Calculated properties

* In vacancy near the Al2O3/InP(001) interface with In termination, site 6.5 Å inside InP from interface 1, where the upper (001) face of InP, terminated by cations, meets Al2O3, with 4 P nearest neighbours: HISS (remark: one site in one model; shallow levels aren't counted; the defect moves or rebonds away from this site) stable charge state at the VBM of InP 1 e, stable defect charge state at EF = EC of InP -3 e